{"compound": "amorphous indium gallium zinc oxide with an atomic ratio of In:Ga:Zn = 2:1:2", "system": "O atom (neighbours Ga at 1.84 Å (which has 4 O), Zn at 1.97 Å (3 O), In at 2.08 Å (4 O); 2.7 Å from the defect) at an O vacancy holding one H (charge +1; as H on metal; the missing O was bonded to 2 In and 1 Zn; nearest metals In at 2.0 Å, Zn at 2.1 Å, In at 2.1 Å, Zn at 2.9 Å and Ga at 3.6 Å)", "method": "r2SCAN ΔSCF", "remark": "not checked against measurements; a learned potential made the glass; without the cell's charged background, about 0.2 eV higher per unit of positive charge", "core-level O 1s binding-energy shift (relative to its element's mean in the defect-free film) [eV]": 0.30}
{"compound": "magnesia", "space_group": "Fm-3m", "system": "boron–gallium defect pair (B_{Mg}–Ga_{Mg}), charge 0, Cs symmetry, local vibrational mode: the 2nd highest of 3", "method": "DFT-r2SCAN", "remark": "its lab check passed, but had no case like this", "harmonic wavenumber [cm-1]": 1078, "harmonic wavenumber (¹⁰B in place of ¹¹B at the defect's B) [cm-1]": 1107}
{"compound": "rutile germanium oxide", "system": "cobalt atom occupying a germanium lattice site, total magnetization (μB): 1 for q = 0, 0 for q = -1", "method": "HISS", "remark": "such values missed their lab check", "relaxation energy (charge 0, from the geometry of charge -1) [eV]": 0.76, "Huang Rhys factor (charge 0, from the geometry of charge -1)": 10, "effective phonon energy (charge 0, along the 0/-1 configuration coordinate) [meV]": 67, "relaxation energy (charge -1, from the geometry of charge 0) [eV]": 0.79, "Huang Rhys factor (charge -1, from the geometry of charge 0)": 10, "effective phonon energy (charge -1, along the 0/-1 configuration coordinate) [meV]": 70}
{"compound": "F on O's site in amorphous InGaZnO4 (cooled at 270 K/ps)", "system": "mean over sites, Fermi level at the conduction band minimum, against ½F2 and ½O2", "method": "DD-PBE0", "remark": "a learned potential made the glass; not checked against measurements", "formation energy (charge +1) [eV]": -0.40}
{"compound": "clean AlAs(110)", "system": "reaction NH3(g) → NH2* + H* (dissociative adsorption; NH2 goes to the Al atom and H to the As atom) at two bonded surface atoms (bare Al and bare As), 1.36 nm² cell", "method": "RPBE//r2SCAN+rVV10", "remark": "r2SCAN+rVV10 missed its lab check on barriers", "activation barrier (from the adsorbed state) [eV]": 1.78, "transition-state energy (relative to the separated reactants) [eV]": 0.62, "reverse barrier [eV]": 0.47}
{"compound": "O vacancy defect near the polar-face SiO2/4H-SiC interface, model no. 3", "system": "1.9 Å into the amorphous SiO2 from interface 1, the Si face, (0001), of 4H-SiC against SiO2, total charge 0, reaction: Si-Si + H2 → Si-H + H-Si", "method": "DFT-HSE06", "remark": "one path at one site in one model; not checked against measurements", "reverse barrier [eV]": 2.64}
{"compound": "a-Ga-Zn-O (cation ratio Ga:Zn = 1:5)", "system": "Zn atom (bonded to 5 O; to 4 O without the defect; 2.51 Å from the defect) at interstitial H (charge +1; as a hydroxyl; nearest metals Zn at 2.4 Å, Zn at 2.4 Å, Zn at 2.5 Å, Zn at 2.5 Å and Zn at 2.7 Å)", "method": "DFT-r2SCAN", "remark": "not checked against measurements; a learned potential made the glass; without the cell's charged background, about 0.2 eV higher per unit of positive charge; with the core hole its sign may differ", "initial-state Zn 1s binding-energy shift (relative to its element's mean in the defect-free film) [eV]": 0.22, "initial-state Zn 1s binding-energy shift (relative to the same atom without the defect) [eV]": 0.19}
{"compound": "bixbyite In2O3", "space_group": "Ia-3", "system": "Mg on In's site, on the In site with 6 O neighbours at a mean 2.19 Å, net spin 2 μB at charge +1 and 1 μB at charge 0", "method": "DD-r2SCAN", "remark": "the same atoms are lower as another defect; the host also self-traps holes; from an extrapolated curve; such barriers missed their lab check, and real ones can be far lower", "classical capture barrier from the configuration-coordinate curves (hole capture at charge 0) [eV]": 0.00, "Marcus capture barrier (hole capture at charge 0) [eV]": 0.02}
{"compound": "the transition state of the gas-phase protolysis TaH2F3 + H2 → TaH3F2 + HF", "system": "singlet path", "method": "ωB97X-D3(BJ)", "Ta-F distance (breaking bond) [Å]": 2.22, "Ta-F Mayer bond order (breaking bond)": 0.39, "H-H distance (breaking bond) [Å]": 1.15, "H-H Mayer bond order (breaking bond)": 0.26, "Ta-H distance (forming bond) [Å]": 1.87, "Ta-H Mayer bond order (forming bond)": 0.67}
{"compound": "Ga on Hf's site near the interface of amorphous HfO2 on amorphous In3GaZn2O8", "system": "5.8 Å into the amorphous HfO2 from interface 2, at a site bonded to 6 O, Fermi level at the VBM of amorphous In3GaZn2O8, against α-Ga and hcp Hf", "method": "HISS", "remark": "one site in one model; a hybrid's energy for a metal is a doubtful reference; not checked against measurements", "formation energy (charge +1) [eV]": 4.98, "formation energy (charge 0) [eV]": 7.10, "formation energy (charge -1) [eV]": 8.61}
{"compound": "cubic boron monoarsenide", "system": "beryllium–silicon defect pair (Be_{B}–Si_{B}), lowest-energy configuration for each charge state", "method": "DFT-HSE06", "remark": "not checked against measurements", "lowest principal value of the elastic dipole (positive if it expands the crystal) (charge 0) [eV]": 16.2, "middle principal value of the elastic dipole (positive if it expands the crystal) (charge 0) [eV]": 17.6, "highest principal value of the elastic dipole (positive if it expands the crystal) (charge 0) [eV]": 17.8}
{"compound": "elementary step CH2C(O)CHCC* + * → CH2CCHCC* + O* on NiAl(100) with Al termination", "method": "harmonic transition-state theory on rev-vdW-DF2", "remark": "this method missed its lab check on barriers; no saddle was found on the path", "log10 of the forward rate constant in s⁻¹ (200 °C)": 5.1, "log10 of the forward rate constant in s⁻¹ (300 °C)": 6.6, "log10 of the forward rate constant in s⁻¹ (400 °C)": 7.8, "log10 of the backward rate constant in s⁻¹ (300 °C, per site at unit coverages)": 4.1}